Calculated properties

HfZrO₄ (hafnium zirconate) (No. 4), rhenium dopant on a hafnium site (ReHf), chemically ordered alloy / r²SCAN / QTAIM charge of the Re atom with the defect in the -5 charge state 0.48 e